Simulation summary

rhombohedral In3BiO6 (space group R3); PBE; electron band mass: 0.83 m0
hexagonal Ti6BSi2 (space group P-62m), (0001) biaxial strain, ε = +0.8%; PBE; DOS near EF (about ±0.2 eV): 0.652 states/eV per atom; strain energy: 1.616 meV/atom; ⟨σ∥⟩ (tension positive): 2.276 GPa
tetragonal Cu2Au (space group I4/mmm); PBEsol; mean atomic volume: 13 Å³ per atom
hexagonal CdCaGeP2 (space group P63mc), ε_[11-20] = -1%, uniaxial; PBEsol; cell parameter a: 3.959 angstrom; cell parameter along the c axis: 16.74 angstrom; mass per unit volume: 4.225 g/cc; average nearest-neighbour interatomic distance: 2.564 angstrom; shortest center-to-vertex distance in the Cd coordination polyhedron: 2.509 angstrom; maximum first-shell Cd–neighbour separation r_max: 2.644 angstrom
monoclinic Al4Zn3Mg3N8 (space group C2); MACE-MPA-0 (machine-learned potential); mean atomic volume: 12 Å³ per atom
orthorhombic NiCo3Si8 (space group Cmmm), at 5 GPa; PBE; mean atomic volume: 13 Å³ per atom
BaSrPb2O6 (space group Fm-3m); LDA; mean atomic volume: 15 Å³ per atom
hexagonal Zn5C2Te (space group P-62m), (0001) biaxial strain, ε = -1%; PBE; frequency of the lowest Γ-point optical mode (negative values denote imaginary frequencies): 48.33 cm-1
HfGeO4 (space group Cmmm), +3% biaxial strain in the (001) plane; MS2; theoretical minimum vertical band gap: 1.947 eV
tetragonal WRuO5 (space group I4mm); PBEsol; magnetic moment per atom: 0.1 μ_B/atom
tetragonal Ru2SrBaO6 (space group P4/mmm), -4.5% biaxial strain in (001), no Poisson relaxation; PBE; DOS near EF (about ±0.2 eV): 0.626 states/eV per atom; strain energy: 74.47 meV/atom; ⟨σ∥⟩ (tension positive): -21.74 GPa
monoclinic ReMo2TaS8 (space group P2/m); r2SCAN; DOS near EF (about ±0.4 eV): 0.564 states/eV per atom
HfS2, sheet; HSE06; ionisation energy: 6.9 eV
trigonal AgRbBr2 (space group P-3m1); PBE; formation energy: -1.1 eV atom⁻¹
monoclinic NbO2 (space group C2/m), (001) biaxial strain, ε = +0.75%; PET-OMAD-S (machine-learned potential); strain energy: 8.669 meV/atom; ⟨σ∥⟩ (tension positive): 3.028 GPa
tetragonal Ca2SO (space group P4/mmm), in the unit cell of Cd2SO; PBE; theoretical band-gap energy: 2.1 eV
Mg2SSe (space group P-4m2); PBE0; theoretical band-gap energy: 4.5 eV
LaTaO4 (space group P-4m2); HSEsol; theoretical band-gap energy: 3.5 eV
CdZnO2 (space group P3m1), +1% biaxial strain in the (0001) plane; PBE; mean atomic volume: 15 Å³ per atom
cubic TlCsCl3 (space group Fm-3m); vdW-DF2; hole eff. mass (directional harmonic avg.): 0.708 m0
Mo2S3Se, ultrathin sheet, isotropic in-plane strain of +1.2%; MS2; theoretical minimum vertical band gap: 1.460 eV
tetragonal CuAsTe2 (space group P-4m2); PBEsol; cell parameter a: 4.659 angstrom; cell parameter along the c axis: 5.102 angstrom; mass per unit volume: 5.903 g/cc; average nearest-neighbour interatomic distance: 2.620 angstrom
Mg2Cd4SeTe5 (space group Pmm2); PET-MAD-S 1.6 (machine-learned potential); frequency of the lowest Γ-point optical mode (negative values denote imaginary frequencies): 24.23 cm-1
rhombohedral WInO2 (space group R-3m); PET-OMAD-S (machine-learned potential); c11: 151.5 GPa; c12: 127.0 GPa; c13: -23.14 GPa; c33: 71.47 GPa; c44: -17.17 GPa